Simulation summary

## reaction O2* → 2 O* on Ru(0001) precovered with 2.9 tmm per nm², 1.02 nm² cell, tmm: trimethylenemethane
r2SCAN+rVV10//rev-vdW-DF2 results
remark: not checked against measurements; an adsorbed state may be short-lived
reaction energy (each species adsorbed separately): -3.76 eV

## conversion of CH* + O* to OH* + C* on the Rh(211) slab
optB88-vdW//rev-vdW-DF2 results
remark: not checked against measurements
reaction energy (each species adsorbed separately): -0.23 eV

## methylated amorphous SiO2 as a model for SiOCH, with 2.8 Si–CH3 nm⁻² and 1.4 OH nm⁻², reaction O-H* + SiH2(NEt2)2 → O-SiH2(NEt2)* + HNEt2 (SiH2(NEt2)2 = bis(diethylamino)silane), cell footprint 1.45 nm²
r2SCAN+rVV10 results
remark: not checked against measurements; one patch of a glass that a learned potential made; the slab may have a lower form
reaction energy (from the separated reactants to the adsorbed products): -1.27 eV
reaction energy (from the separated reactants to the separated products): -0.96 eV
desorption energy of the gaseous product: 0.31 eV

## clean Mo(110), reaction Ru(tmm)(CO)3 → Ru(tmm)(CO)2* + CO* (Ru(tmm)(CO)3 = tricarbonyl(trimethylenemethane)ruthenium) at a full inhibitor layer of acetylacetone (enol) (bound by Hacac → C5H7O2* + ½ H2; 3.3 per nm²), cell footprint 1.54 nm²
optB88-vdW//r2SCAN+rVV10 results
remark: not checked against measurements
reaction energy (from the separated reactants to the adsorbed products): 0.32 eV

## bare TiN(100) surface, reaction Hf(NMe2)4 → C8H23HfN4* + H* (by C-H scission, on the surface's metal atoms; Hf(NMe2)4 = tetrakis(dimethylamido)hafnium) at a full inhibitor layer of bis(dimethylamino)dimethylsilane (bound by SiMe2(NMe2)2 → SiC4H12N* + C2H6N*; 1.1 per nm²), less one molecule per cell,, cell footprint 1.78 nm²
r2SCAN+rVV10 results
remark: not checked against measurements; no path to this product was searched
reaction energy (from the separated reactants to the adsorbed products): -2.47 eV

## amorphous Si3N4 film surface with NH2 and NH site densities of 4.3 and 4.3 nm⁻², respectively, reaction [CHO2]* + Ru(tmm)(CO)3 → [CHO2]Ru(tmm)(CO)2* + CO (Ru(tmm)(CO)3 = tricarbonyl(trimethylenemethane)ruthenium) at a full inhibitor layer of HCOOH (bound by HCOOH + NH2* → CHO2* + NH3; 4.3 per nm²), cell footprint 1.16 nm²
HSE06-D3(BJ)//r2SCAN+rVV10 results
remark: not checked against measurements; its edge-sharing tetrahedra may be unusually reactive; one patch of a glass that a learned potential made; the slab has a lower form
reaction energy (from the separated reactants to the adsorbed products): 0.66 eV
reaction energy (from the separated reactants to the separated products): 0.91 eV

## clean W(110), reaction HfCl4 → HfCl3* + Cl* at a full inhibitor layer of hexanethiol (bound by HexSH → C6H13S* + ½ H2; 6.1 per nm²), cell footprint 1.48 nm²
r2SCAN+rVV10 results
remark: not checked against measurements; the inhibitors move aside, over an unknown barrier
reaction energy (from the separated reactants to the adsorbed products): 1.03 eV

## SiH3OC(CH3)(CHC(CH3)(O))* → acac* + SiH3* on the Si-terminated IrSi(011) surface (b < a < c), acac: acetylacetonate
r2SCAN+rVV10//rev-vdW-DF2 results
remark: not checked against measurements; a lower, chelated state may have been missed
reaction energy (each species adsorbed separately): -1.55 eV

## adsorbate-free α-Al2O3(0001), etch step *OH + *OH → *O + H2O(g) (H2O forming from OH and a neighbouring OH; once the site has reacted with 2 HF), simulation cell with a 1.37 nm² cross-section parallel to the surface
r2SCAN+rVV10 results
remark: not checked against measurements; the initial surface may have a lower form
reaction energy (to the separated products): 2.92 eV
reaction energy (to the adsorbed products, before desorption): 1.52 eV

## surface reaction C2H4(ad) → 2 CH2(ad) on the Si-terminated (011) face of PtSi (lattice constants b < a < c)
optB88-vdW//rev-vdW-DF2 results
remark: not checked against measurements
reaction energy (each species adsorbed separately): 1.36 eV

## SiCl3(ads) → SiCl2(ads) + Cl(ads) on the Ir(111) surface
optB88-vdW//rev-vdW-DF2 results
remark: not checked against measurements
reaction energy (each species adsorbed separately): -0.33 eV

## the reaction SiH2CH3* → SiHCH3* + H* on Ni(111)
r2SCAN+rVV10//rev-vdW-DF2 results
remark: not checked against measurements
reaction energy (each species adsorbed separately): -0.22 eV

## reaction AlH(CH3CH(CH3)O)* → Al(CH3CH(CH3)O)* + H* on Al-terminated Al3Ti(110)
r2SCAN+rVV10//rev-vdW-DF2 results
remark: this method puts whole depositions too far uphill
reaction energy (each species adsorbed separately): 0.55 eV